Task: estimate the RPBE result for interstitial Cu diffusion along the (0001) twin boundary in WC-type TaN (remark: not checked against measurements).
Answer: segregation energy from the same defect in bulk TaN (negative if bound) -0.05 eV